- (010)-oriented CoNiSi2 surface in Pmc2_1, thickness t = 5.8 Å: PBEsol surface energy per unit area 3.31 J/m^2
- La4AgZn2Al in R-3m, (10-10) surface, 6.1 Å film: HSE06 (remark: doubtful: it includes the strain energy of another functional's geometry) surface energy per unit area 0.94 J/m^2
- (110)-oriented CaYAuGe surface in F-43m, thickness t = 10.1 Å: r2SCAN surface energy per unit area 0.82 J/m^2
- Nb2TiVO8 in Imm2, (010) surface, 10.0 Å film: HSE06 (remark: doubtful: it includes the strain energy of another functional's geometry) surface energy per unit area 0.72 J/m^2
- (10-10)-oriented Y2IrGa3 surface in P6_3/mmc, thickness t = 9.4 Å: PBEsol surface energy per unit area 1.26 J/m^2
- (11-20)-oriented YZrPSe surface in R3m, thickness t = 5.7 Å: PBEsol surface energy per unit area 1.42 J/m^2
- YbFe2Ge2 in I4/mmm, (100) surface, 3.9 Å film: PBEsol+SOC surface energy per unit area 1.62 J/m^2
- (100)-oriented La6Ag5Al surface in Cmmm, thickness t = 7.9 Å: PBEsol surface energy per unit area 0.89 J/m^2
- MoRuAl in I4mm, (110) surface, 10.4 Å film: HSE06 (remark: doubtful: it includes the strain energy of another functional's geometry) surface energy per unit area 2.64 J/m^2
- (11-20)-oriented B3P2As surface in P3m1, thickness t = 9.8 Å: LDA (remark: doubtful: it includes the strain energy of another functional's geometry) surface energy per unit area 2.07 J/m^2
- (001)-oriented Mg8PdAu2 surface in Immm, thickness t = 12.5 Å: HSEsol (remark: doubtful: it includes the strain energy of another functional's geometry) surface energy per unit area 1.03 J/m^2
- Ta3S4 in P63/m, (0001) surface, 6.6 Å film: r2SCAN surface energy per unit area 1.08 J/m^2
- (110)-oriented AuInSb surface in F-43m, thickness t = 11.8 Å: PBEsol surface energy per unit area 0.47 J/m^2
- (100)-oriented Pb4STe3 surface in C2/m, thickness t = 7.3 Å: LDA surface energy per unit area 0.72 J/m^2
- (001)-oriented CsAu2F7 surface in C2/c, thickness t = 9.4 Å: HISS+SOC (remark: doubtful: it includes the strain energy of another functional's geometry) surface energy per unit area 0.08 J/m^2
- Mn3Fe3Co in R3m, (11-20) surface, 4.9 Å film: r2SCAN (remark: not the ground state) surface energy per unit area 1.97 J/m^2
- (010)-oriented SrYCuSe3 surface in P2_1/m, thickness t = 8.1 Å: HSE06 surface energy per unit area 0.69 J/m^2
- Ta3WMo in C2/m, (010) surface, 9.1 Å film: EAM (force field) surface energy per unit area 2.14 J/m^2
- (110)-oriented TiTaMo2 surface in P4mm, thickness t = 8.9 Å: mBEEF (remark: doubtful: it includes the strain energy of another functional's geometry) surface energy per unit area 2.46 J/m^2
- B4NP2As in Cm, (010) surface, 6.1 Å film: HSE06 (remark: doubtful: it includes the strain energy of another functional's geometry) surface energy per unit area 0.49 J/m^2
- (11-20)-oriented V4N2PAs surface in P-6m2, thickness t = 4.5 Å: r2SCAN+SOC (remark: doubtful: it includes the strain energy of another functional's geometry) surface energy per unit area 1.62 J/m^2
- Fr2WOCl5 in I4mm, (100) surface, 10.7 Å film: HSE06 (remark: doubtful: it includes the strain energy of another functional's geometry) surface energy per unit area 0.08 J/m^2
- (001)-oriented AgSn2Bi surface in Cmcm, thickness t = 17.1 Å: GAM (remark: doubtful: it includes the strain energy of another functional's geometry) surface energy per unit area 0.44 J/m^2
- (11-20)-oriented NiCu5 surface in P-3m1, thickness t = 7.5 Å: r2SCAN surface energy per unit area 1.98 J/m^2